DFT results

- amorphous SiO₂ with 4.1 Si-CH₃ groups/nm², F atom (in C4F5; bonded to C; F-C 1.36 Å; one of 4 alike) of reacted hexafluorobutadiene (split into C5H3F5 (with CH3 from the slab, with no bond to the surface) and F (on Si)), at a coverage of 0.69/nm²: PBEsol ΔSCF on r2SCAN+rVV10 geometries (remark: its lab check passed, but had no case like this; one small patch, and a learned potential made the glass; other products may be lower) BE(F 1s) relative to E_vac of the surface prior to adsorption (single-line experimental calibration) 692.14 eV
- clean monoclinic HfO₂(001) surface, F atom (in F5W; bonded to W, and to Hf of the surface; F-W 2.12 Å, F-surface Hf 2.10 Å) of reacted WF6 (split into F5OW (with O from the slab, on Hf) and F (on Hf)), at a coverage of 0.95/nm²: r2SCAN ΔSCF on r2SCAN+rVV10 geometries (remark: its lab check passed, but had no case like this; the surface is metastable, as it has a lower form; other products may be lower) BE(F 1s) relative to E_vac of the surface prior to adsorption (single-line experimental calibration) 691.64 eV
- amorphous Al2O3 with 7.2 F per nm², F atom (bonded to 2 Al of the surface) of reacted XeF2 (split into Xe (with no bond to the surface) and 2 × F (on Al)), coverage 0.90 per nm²: r2SCAN ΔSCF on r2SCAN+rVV10 geometries (remark: its lab check passed, but had no case like this; one small patch, and a learned potential made the glass; the surface is metastable, as it has a lower form; other products may be lower) BE(F 1s) relative to E_vac of the surface prior to adsorption (single-line experimental calibration) 694.92 eV
- bare Ru(0001), F atom (bonded to C, and to Ru of the surface) of intact adsorbed CF2, coverage 0.99 per nm²: PBEsol ΔSCF on r2SCAN+rVV10 geometries (remark: its lab check passed, but had no case like this) F 1s core-electron binding energy (CEBE) from EF on a scale anchored to one measured line 685.14 eV